Computed values

DFT (PBEsol) run on Pd8Ag, (100)-cut slab, ~8 Å thick ({110} of the parent cubic lattice), outermost Pd replaced by Co finished: mean nearest-neighbour (NN) spacing = 2.458 Å, vertical height h between the lowest and highest atoms = 6.331 Å, distance from a substituent to the closest unsubstituted atom of the slab = 2.440 Å
r2SCAN meta-GGA run on ZrIn2Ga (I4/mmm), (100) surface, 8.2 Å film finished: mean nearest-neighbour (NN) spacing = 2.916 Å, film thickness t from the outermost nuclear positions = 6.553 Å, shortest nearest-neighbor distance = 2.820 Å
HSE06 hybrid DFT run on beryllium diphosphide (P2_1/c), (001) surface, 6.9-Å-thick slab finished: mean nearest-neighbour (NN) spacing = 2.083 Å, film thickness t from the outermost nuclear positions = 6.032 Å, shortest nearest-neighbor distance = 2.044 Å
DFT (PBEsol) run on AgBS2, (001)-cut slab, ~9 Å thick, indexed on the ordered crystal's axes, outermost S replaced by Te finished: mean nearest-neighbour (NN) spacing = 2.028 Å, vertical height h between the lowest and highest atoms = 9.452 Å, distance from a substituent to the closest unsubstituted atom of the slab = 2.096 Å
DFT (PBEsol) run on ZnAl3, (110) film, about 8 Å thick ({100} on the underlying cubic axes), with Ga for the outermost Al finished: mean nearest-neighbour (NN) spacing = 2.761 Å, vertical height h between the lowest and highest atoms = 6.232 Å, distance from a substituent to the closest unsubstituted atom of the slab = 2.737 Å
r2SCAN meta-GGA run on La3P2S (P-3m1), (11-20) surface, 8.4-Å-thick slab finished: mean nearest-neighbour (NN) spacing = 2.862 Å, film thickness t from the outermost nuclear positions = 6.301 Å, shortest nearest-neighbor distance = 2.822 Å
HSE06 hybrid DFT run on cesium tetrafluoroarsenate(III) (C2), (100) surface, 15.2-Å-thick slab finished: mean nearest-neighbour (NN) spacing = 2.021 Å, film thickness t from the outermost nuclear positions = 13.86 Å, shortest nearest-neighbor distance = 1.748 Å
DFT (PBEsol) run on Ti6RuFe, (100) film, about 11 Å thick ({110} on the underlying tetragonal axes), with Mn for the outermost Fe finished: mean nearest-neighbour (NN) spacing = 2.564 Å, vertical height h between the lowest and highest atoms = 8.431 Å, distance from a substituent to the closest unsubstituted atom of the slab = 2.459 Å
DFT (PBEsol) run on KCuCl2, (11-20)-cut slab, ~10 Å thick, indexed on the ordered crystal's axes, outermost K replaced by Rb finished: mean nearest-neighbour (NN) spacing = 2.336 Å, vertical height h between the lowest and highest atoms = 7.518 Å, distance from a substituent to the closest unsubstituted atom of the slab = 3.159 Å
DFT (PBEsol) run on Ru7Co (P-6m2), (11-20) surface, 5.4-Å-thick slab finished: mean nearest-neighbour (NN) spacing = 2.485 Å, film thickness t from the outermost nuclear positions = 3.812 Å, shortest nearest-neighbor distance = 2.367 Å
r2SCAN meta-GGA run on IrRhZnAl (F-43m), (110) surface, 4.2-Å-thick slab finished: mean nearest-neighbour (NN) spacing = 2.531 Å, film thickness t from the outermost nuclear positions = 2.465 Å, shortest nearest-neighbor distance = 2.504 Å
r2SCAN meta-GGA run on Ta3C2 (R-3m), (11-20) surface, 7.8-Å-thick slab finished: mean nearest-neighbour (NN) spacing = 2.109 Å, film thickness t from the outermost nuclear positions = 6.211 Å, shortest nearest-neighbor distance = 2.050 Å
HSE06 hybrid DFT run on Fr2Tl3I5 (C2/m), (010) surface, 10.1-Å-thick slab finished: mean nearest-neighbour (NN) spacing = 3.430 Å, film thickness t from the outermost nuclear positions = 8.316 Å, shortest nearest-neighbor distance = 3.267 Å
r2SCAN meta-GGA run on Y5RuCu4 (P4/mmm), (110) surface, 7.2-Å-thick slab finished: mean nearest-neighbour (NN) spacing = 2.883 Å, film thickness t from the outermost nuclear positions = 4.926 Å, shortest nearest-neighbor distance = 2.755 Å
HSE06 hybrid DFT run on α-osmium tetraphosphide, (010) surface, 9.3-Å-thick slab finished: mean nearest-neighbour (NN) spacing = 2.202 Å, film thickness t from the outermost nuclear positions = 8.752 Å, shortest nearest-neighbor distance = 2.137 Å
r2SCAN meta-GGA run on MnCuGa (P-62m), (10-10) surface, 20.1-Å-thick slab finished: mean nearest-neighbour (NN) spacing = 2.535 Å, film thickness t from the outermost nuclear positions = 18.60 Å, shortest nearest-neighbor distance = 2.467 Å